Computed values

At the optB88-vdW//rev-vdW-DF2 level, cyclo[CH(SiI)CHCHCHCH](ads) → C5H5(ads) + SiI(ads) over Si-terminated Mo3Si (110) (remark: the same calculation in rev-vdW-DF2 missed its lab check; the barrier may be far too high, as the path may not begin at the reactant's lowest pose; no saddle was found on the path) shows a proposed-path barrier height above the adsorbed initial state of 0.71 eV.

According to RPBE//rev-vdW-DF2, the reaction Al(CH3CH(CH2)CH3)2Cl* → Al(CH3CH(CH2)CH3)Cl* + CH3CH(CH2)CH3* on Al-terminated γ-TiAl(110) (remark: no saddle, as the path falls straight to the products; the top lies below the separated reactants or products) has a proposed-path barrier height above the adsorbed initial state of -0.18 eV and a highest energy on the proposed pathway, relative to the vapour-phase reactant of -0.28 eV.

According to RPBE//rev-vdW-DF2, the reaction Ni(tmeda)Cl* → Ni(tmeda)* + Cl* on Al/Ni-terminated NiAl(110) (tmeda: tetramethylethylenediamine) (remark: no saddle, as the path falls straight to the products) has a proposed-path barrier height above the adsorbed initial state of 0.13 eV.

According to RPBE//rev-vdW-DF2, the reaction Al(CH3)F2* → AlF2* + CH3* on W(110) (remark: no saddle, as the path falls straight to the products) has a proposed-path barrier height above the adsorbed initial state of 0.12 eV and a highest energy on the proposed pathway, relative to the vapour-phase reactant of -0.99 eV.

At the optB88-vdW//rev-vdW-DF2 level, SiF2CH3_ads → SiFCH3_ads + F_ads on silicon-terminated tetragonal MoSi2(112) (remark: the same calculation in rev-vdW-DF2 missed its lab check; no saddle was found on the path) shows a proposed-path barrier height above the adsorbed initial state of 0.42 eV.

According to optB88-vdW//rev-vdW-DF2, the reaction RuO(CH2CHCHCH2)* → RuO* + CH2CHCHCH2* on Ru(10-15) (remark: the same calculation in rev-vdW-DF2 missed its lab check; a bond is so stretched that an adsorbate may be little more than its pieces; the path may not begin at the reactant's pose; no saddle, as the path falls straight to the products) has a proposed-path barrier height above the adsorbed initial state of 0.21 eV.

At the optB88-vdW//rev-vdW-DF2 level, SiH2OC(CH3)(CHC(CH3)(O))* → SiHOC(CH3)(CHC(CH3)(O))* + H* on the Si-terminated PtSi(011) surface (b < a < c) (remark: the same calculation in rev-vdW-DF2 missed its lab check; an earlier saddle may be higher; no saddle was found on the path) shows a proposed-path barrier height above the adsorbed initial state of 0.06 eV.

At the r2SCAN+rVV10//rev-vdW-DF2 level, CH3CCH2* → CH3CCH* + H* on Mo(110) (remark: the same calculation in rev-vdW-DF2 missed its lab check; no saddle, as the path falls straight to the products; the top lies below the separated reactants or products) shows a proposed-path barrier height above the adsorbed initial state of -0.07 eV.

At the optB88-vdW//rev-vdW-DF2 level, Pt(CH3)2(a) → Pt(CH3)(a) + CH3(a) on the platinum (111) surface (remark: the same calculation in rev-vdW-DF2 missed its lab check; no saddle, as the path falls straight to the products) shows a proposed-path barrier height above the adsorbed initial state of 0.45 eV.

At the optB88-vdW//rev-vdW-DF2 level, cyclo[CH(SiCl2)CHCHCHCH](ads) → C5H5(ads) + SiCl2(ads) over Si-terminated TaSi2 (10-12) (remark: the same calculation in rev-vdW-DF2 missed its lab check; no saddle was found on the path) shows a proposed-path barrier height above the adsorbed initial state of 0.85 eV.

At the rev-vdW-DF2 level, the reaction Ir(C2H4)(Cp)* → Ir(C2H4)* + (Cp)* on Ir(211) (remark: this method missed its lab check; no saddle, as the path falls straight to the products) shows a proposed-path barrier height above the adsorbed initial state of 0.03 eV.

At the r2SCAN+rVV10//rev-vdW-DF2 level, the reaction Ni(tmeda)Cl* → Ni(tmeda)* + Cl* on Ni/Si-terminated NiSi(111) (tmeda: tetramethylethylenediamine) (remark: the same calculation in rev-vdW-DF2 missed its lab check; no saddle, as the path falls straight to the products) shows a proposed-path barrier height above the adsorbed initial state of 0.04 eV.

At the rev-vdW-DF2 level, cleavage of SiH2CH2CHCH2* into CH2CHCH2* and SiH2* on MnP-type RhSi(011) terminated by Si (axis convention b < a < c) (remark: this method missed its lab check; no saddle, as the path falls straight to the products) shows a proposed-path barrier height above the adsorbed initial state of 0.42 eV.

At the rev-vdW-DF2 level, the loss of one I atom from adsorbed Al(C2H5)2I to the Al/Sc-terminated Al3Sc(111) surface, leaving Al(C2H5)2* and I* (remark: this method missed its lab check; an adsorbate has partly split; no saddle, as the path falls straight to the products) shows a proposed-path barrier height above the adsorbed initial state of 0.05 eV.

At the RPBE//rev-vdW-DF2 level, the bond scission of adsorbed Co(CO)3 that gives Co(CO)2* and CO* on the Si-terminated (111) surface of CoSi2 (remark: no saddle, as the path falls straight to the products) shows a proposed-path barrier height above the adsorbed initial state of 0.33 eV.

According to RPBE//rev-vdW-DF2, the reaction Al(C2H5)2Cl* → Al(C2H5)Cl* + C2H5* on Al-terminated Al3Ta(110) (remark: no saddle was found on the path) has a proposed-path barrier height above the adsorbed initial state of 0.04 eV and a highest energy on the proposed pathway, relative to the vapour-phase reactant of -0.48 eV.

According to RPBE//rev-vdW-DF2, the reaction Ta(N(CH3)2)4(NH)* → Ta(N(CH3)2)3(NH)* + N(CH3)2* on N-terminated ε-TaN(10-11) (remark: no saddle, as the path falls straight to the products) has a proposed-path barrier height above the adsorbed initial state of 0.05 eV.

According to rev-vdW-DF2, the loss of one I atom from adsorbed AlI3 to the Al/Rh-terminated RhAl(110) surface, leaving AlI2* and I* (remark: this method missed its lab check; it probably has a faster way to split; no saddle, as the path falls straight to the products; the top lies below the separated reactants or products) has a proposed-path barrier height above the adsorbed initial state of -0.09 eV and a highest energy on the proposed pathway, relative to the vapour-phase reactant of -3.16 eV.

According to RPBE//rev-vdW-DF2, bond scission in SiIN(C(CH3)(NCH(CH3)2))(CH(CH3)2)* giving iPr-amd* + SiI* on CoSi(100) with mixed Co/Si termination (iPr-amd: N,N'-diisopropylacetamidinate) (remark: no saddle, as the path falls straight to the products) has a proposed-path barrier height above the adsorbed initial state of 0.29 eV.

According to r2SCAN+rVV10//rev-vdW-DF2, the reaction CHOH* → COH* + H* on Co(0001) (remark: the same calculation in rev-vdW-DF2 missed its lab check; no saddle was found on the path) has a proposed-path barrier height above the adsorbed initial state of 0.19 eV.

At the RPBE//rev-vdW-DF2 level, the reaction SiH2I2* → SiHI2* + H* on Si-terminated NbSi2(10-12) (remark: an adsorbate has partly split; it probably has a faster way to split; no saddle, as the path falls straight to the products; further bonds break past the saddle) shows a proposed-path barrier height above the adsorbed initial state of 0.23 eV.

At the rev-vdW-DF2 level, the reaction SiH2* → SiH* + H* on Si-terminated IrSi(011) (axes b < a < c) (remark: this method missed its lab check; no saddle, as the path falls straight to the products) shows a proposed-path barrier height above the adsorbed initial state of 0.44 eV.

According to optB88-vdW//rev-vdW-DF2, the reaction CoCl2* → CoCl* + Cl* on Al/Co-terminated CoAl(110) (remark: the same calculation in rev-vdW-DF2 missed its lab check; it probably has a faster way to split; no saddle was found on the path) has a proposed-path barrier height above the adsorbed initial state of 0.02 eV and a highest energy on the proposed pathway, relative to the vapour-phase reactant of -2.92 eV.

At the r2SCAN+rVV10//rev-vdW-DF2 level, PH2* → PH* + H* on Rh(211) (remark: the same calculation in rev-vdW-DF2 missed its lab check; no saddle, as the path falls straight to the products; the slab's lower magnetic state isn't used; the top lies below the separated reactants or products) shows a proposed-path barrier height above the adsorbed initial state of -0.15 eV.